DFT results

* ordered Hf0.5Zr0.5N (space group R-3m): r2SCAN+rVV10 G 163 GPa, elastic modulus (E) 408 GPa
* PbTi2SnO6 (space group Amm2): r2SCAN+U G 45 GPa, elastic modulus (E) 111 GPa
* HfZrOs2 (space group Fm-3m): DFT (r2SCAN) G 120 GPa, elastic modulus (E) 307 GPa
* Li17IrTa18O36 (space group P-3m1): DFT (r2SCAN) G 84 GPa, elastic modulus (E) 217 GPa
* W17O47 (space group P2/m): DFT (r2SCAN) G 92 GPa, elastic modulus (E) 236 GPa
* ZrGeO4 (space group F-43m): DFT (r2SCAN) G 18 GPa, elastic modulus (E) 50 GPa
* Zr6ZnN (space group P-1): DFT (r2SCAN) G 49 GPa, elastic modulus (E) 128 GPa
* Pt2CuAl (space group P4/mmm): DFT (r2SCAN) G 92 GPa, elastic modulus (E) 242 GPa
* HfNI (space group R-3m): r2SCAN+rVV10 G 28 GPa, elastic modulus (E) 72 GPa
* orthorhombic dilithium iron tetrachloride (space group Imma): r2SCAN+U+rVV10 G 14 GPa, elastic modulus (E) 38 GPa
* YS2 (space group C2/m): DFT (r2SCAN) G 33 GPa, elastic modulus (E) 86 GPa
* Nb3Te (space group P4/nmm): DFT (r2SCAN) G 23 GPa, elastic modulus (E) 60 GPa
* MgMnTi2O6 (space group R3): r2SCAN+U+rVV10 G 84 GPa, elastic modulus (E) 219 GPa
* ScTaC2 (space group R-3m): r2SCAN+rVV10 G 191 GPa, elastic modulus (E) 457 GPa
* Ca3Au2Cd3 (space group P-62m): DFT (r2SCAN) G 16 GPa, elastic modulus (E) 43 GPa
* Co9Ge4B2 (space group I-42m): DFT (r2SCAN) G 94 GPa, elastic modulus (E) 245 GPa